DFT results

a parallel bilayer of InSe midway between AbbA BccB and AbbA CaaC stacking, sites lettered from the bottom, anions in capitals by rev-vdW-DF2 in Quantum ESPRESSO on VASP's geometries (remark: not checked against measurements; sensitive to the choice of valence shells) => sliding energy measured from the AbbA BccB registry 17.41 meV per unit cell
a parallel bilayer of GaS midway between AbbA BccB and AbbA CaaC stacking, sites lettered from the bottom, anions in capitals by rev-vdW-DF2 (remark: not checked against measurements; sensitive to the choice of valence shells) => sliding energy measured from the AbbA BccB registry 13.35 meV per unit cell, interlayer separation measured between the facing planes of atoms 3.234 angstrom